Simulation summary

With harmonic transition-state theory on rev-vdW-DF2, we obtain for *CH3C(C)C(C)CH2 → *CH2C(C)C(C)CH2 + *H on Ru(0001) predosed with oxygen to 3.9 atoms nm⁻² (surface cell area 1.02 nm²) (remark: this method missed its lab check on clean surfaces' barriers; the layer rearranges into a higher form than its reference, and a lower one may exist) a log10 of the forward rate constant in s⁻¹ (200 °C) of 3.3, a log10 of the forward rate constant in s⁻¹ (300 °C) of 4.9, a log10 of the forward rate constant in s⁻¹ (400 °C) of 6.1 and a log10 of the backward rate constant in s⁻¹ (300 °C, per site at unit coverages) of 6.7.

Calculations on F–H bond cleavage in adsorbed HF on Mo(321), leaving F* and H* with harmonic transition-state theory on r2SCAN+rVV10//rev-vdW-DF2 (remark: the same calculation in rev-vdW-DF2 missed its lab check on barriers) yield a log10 of the forward rate constant in s⁻¹ (200 °C) of 12.7, a log10 of the forward rate constant in s⁻¹ (300 °C) of 12.7, a log10 of the forward rate constant in s⁻¹ (400 °C) of 12.7, a log10 of the backward rate constant in s⁻¹ (300 °C, per site at unit coverages) of -7.6 and a log10 of the reaction probability per collision from the gas (300 °C) of 0.0.

With harmonic transition-state theory on r2SCAN+rVV10//rev-vdW-DF2, we obtain for BBB* → B2* + B* on Al/Rh-terminated RhAl(110) (remark: the same calculation in rev-vdW-DF2 missed its lab check on barriers; the barrier may be too low, as DFT didn't follow the whole path) a log10 of the forward rate constant in s⁻¹ (200 °C) of 0.5, a log10 of the forward rate constant in s⁻¹ (300 °C) of 2.6, a log10 of the forward rate constant in s⁻¹ (400 °C) of 4.2 and a log10 of the backward rate constant in s⁻¹ (300 °C, per site at unit coverages) of 6.8.

Calculations on the decomposition of surface-bound CCN to surface-bound C2 and nitrogen adatom on Ir(111) with harmonic transition-state theory on r2SCAN+rVV10//rev-vdW-DF2 (remark: the same calculation in rev-vdW-DF2 missed its lab check on barriers) yield a log10 of the forward rate constant in s⁻¹ (200 °C) of -12.5, a log10 of the forward rate constant in s⁻¹ (300 °C) of -8.2, a log10 of the forward rate constant in s⁻¹ (400 °C) of -5.1 and a log10 of the backward rate constant in s⁻¹ (300 °C, per site at unit coverages) of -4.4.

Calculations on the reaction CH2CH* → CH2C* + H* on Si-terminated NiSi2(111) with harmonic transition-state theory on RPBE//rev-vdW-DF2 yield a log10 of the forward rate constant in s⁻¹ (200 °C) of -4.5, a log10 of the forward rate constant in s⁻¹ (300 °C) of -1.6, a log10 of the forward rate constant in s⁻¹ (400 °C) of 0.4 and a log10 of the backward rate constant in s⁻¹ (300 °C, per site at unit coverages) of 5.1.

With harmonic transition-state theory on optB88-vdW//rev-vdW-DF2, we obtain for loss of one H atom from adsorbed AlH(CH3)Cl to the surface, forming Al(CH3)Cl* and H*, on Al-terminated Al3Ti(110) (remark: the same calculation in rev-vdW-DF2 missed its lab check on barriers) a log10 of the forward rate constant in s⁻¹ (200 °C) of 9.9, a log10 of the forward rate constant in s⁻¹ (300 °C) of 10.5, a log10 of the forward rate constant in s⁻¹ (400 °C) of 11.0, a log10 of the backward rate constant in s⁻¹ (300 °C, per site at unit coverages) of 10.6 and a log10 of the reaction probability per collision from the gas (300 °C) of 0.0.

Calculations on the reaction Ti(NH2)(Cp)* + H* → Ti(NH2)* + CpH* on N/Ti-terminated TiN(100) with harmonic transition-state theory on optB88-vdW//rev-vdW-DF2 (remark: the same calculation in rev-vdW-DF2 missed its lab check on barriers; a lower minimum lies just before the saddle; only an estimate, as no saddle converged) yield a log10 of the forward rate constant in s⁻¹ (200 °C, per site at unit coverages) of -12.3, a log10 of the forward rate constant in s⁻¹ (300 °C, per site at unit coverages) of -7.8 and a log10 of the forward rate constant in s⁻¹ (400 °C, per site at unit coverages) of -4.7.

Calculations on the splitting of surface-bound C2H2 into 2 surface-bound CH fragments on the (111) face of rhodium already carrying 6.0 CO per square nanometer (surface cell area 1.01 nm²) with harmonic transition-state theory on rev-vdW-DF2 (remark: this method missed its lab check on clean surfaces' barriers) yield a log10 of the forward rate constant in s⁻¹ (200 °C) of 5.9, a log10 of the forward rate constant in s⁻¹ (300 °C) of 7.1, a log10 of the forward rate constant in s⁻¹ (400 °C) of 8.0 and a log10 of the backward rate constant in s⁻¹ (300 °C, per site at unit coverages) of 3.5.

Calculations on the reaction Rh(Me-amd)* → Rh* + Me-amd* on Si-terminated MnP-type RhSi(011) (axes b < a < c) (Me-amd: N,N'-dimethylacetamidinate) with harmonic transition-state theory on rev-vdW-DF2 (remark: this method missed its lab check on barriers) yield a log10 of the forward rate constant in s⁻¹ (200 °C) of 5.0, a log10 of the forward rate constant in s⁻¹ (300 °C) of 6.3, a log10 of the forward rate constant in s⁻¹ (400 °C) of 7.2 and a log10 of the backward rate constant in s⁻¹ (300 °C, per site at unit coverages) of 9.2.

With harmonic transition-state theory on optB88-vdW//rev-vdW-DF2, we obtain for loss of one F atom from adsorbed PF3 to the surface, forming PF2* and F*, on Si-terminated CoSi2(111) (remark: the same calculation in rev-vdW-DF2 missed its lab check on barriers) a log10 of the forward rate constant in s⁻¹ (200 °C) of 2.5, a log10 of the forward rate constant in s⁻¹ (300 °C) of 4.3, a log10 of the forward rate constant in s⁻¹ (400 °C) of 5.6, a log10 of the backward rate constant in s⁻¹ (300 °C, per site at unit coverages) of 4.2 and a log10 of the reaction probability per collision from the gas (300 °C) of -3.1.

With harmonic transition-state theory on optB88-vdW//rev-vdW-DF2, we obtain for the reaction SiBr* + H* → HBr* + Si* on Si-terminated hexagonal MoSi2(10-11) (remark: the same calculation in rev-vdW-DF2 missed its lab check on barriers) a log10 of the forward rate constant in s⁻¹ (200 °C, per site at unit coverages) of -5.5, a log10 of the forward rate constant in s⁻¹ (300 °C, per site at unit coverages) of -2.2, a log10 of the forward rate constant in s⁻¹ (400 °C, per site at unit coverages) of 0.1 and a log10 of the backward rate constant in s⁻¹ (300 °C, per site at unit coverages) of 8.4.

Calculations on dissociation of adsorbed CH3NCH2 into CH3NCH* and H* on Si-terminated C54 TiSi2(111) with harmonic transition-state theory on RPBE//rev-vdW-DF2 yield a log10 of the forward rate constant in s⁻¹ (200 °C) of 3.9, a log10 of the forward rate constant in s⁻¹ (300 °C) of 5.5, a log10 of the forward rate constant in s⁻¹ (400 °C) of 6.6, a log10 of the backward rate constant in s⁻¹ (300 °C, per site at unit coverages) of 6.8 and a log10 of the reaction probability per collision from the gas (300 °C) of -6.6.